DFT results

[PBE] PdNi (P-6m2), (11-20) surface, 4.1 Å thick layer: spin polarization near the Fermi level = -71.13 %, maximum site-projected spin moment = 0.962 μ_B
[rigid-ion Morse (force field)] MgScAlO4 (R3m), (11-20) surface, 8.1 Å thick layer: surface energy γ = 1.64 J/m²
[MACE-MPA-0 (machine-learned potential)] CeHfO4 (C2/c), neutral Ce-on-Hf antisite, 24-atom cell, from the pure elements: ΔE_f = 0.68 eV
[vdW-DF-cx] wurtzite indium arsenide (P6_3mc), (10-10) surface, 14.9 Å thick layer: E_vac − E_CBM = 4.53 eV [experiment: InAs (phase not stated): electron affinity 4.9 eV (vacuum-cleaved surface)]
[AM05] TiWTaC3 (Pm), neutral Ti vacancy (V_{Ti}) (site 1 of 2), 24-atom cell, chemical potentials of the pure elements (remark: doubtful: it includes the strain energy of another functional's geometry): ΔE_f = 5.39 eV
[PBEsol] WIrO4 (Cmmm), (010) surface, 6.7 Å thick layer: average nearest-neighbor distance = 1.966 Å, slab thickness d between the centres of the outermost atoms = 6.014 Å, closest atom–atom distance = 1.945 Å
[AM05] Ti2Rh (I4/mcm): average DOS within approximately ±0.4 eV of the Fermi level = 1.493 states/eV per atom
[PBEsol] Y2GaSn2As (Amm2): average DOS within approximately ±0.2 eV of the Fermi level = 0.421 states/eV per atom